Simulation summary

| Crystal | Symmetry | Functional | Result |
|---|---|---|---|
| (P₄NH₃S₄)(NH₃) | P1 | r²SCAN+D4 | calculated least direct gap 2.35 eV |
| Li5Cu3S4 | P-43m | DFT-r2SCAN | energy of formation -1.00 eV/atom |